Simulation summary

* chalcopyrite BeSiN2, ε_[001] = +2.4%, uniaxial: DFT-PBEsol energy relative to the unstrained structure 4.560 meV per atom, uniaxial stress (tension positive) 7.673 GPa
* Al3Sb2As (P3m1): DFT-PBEsol ΔE_f -0.18 eV per atom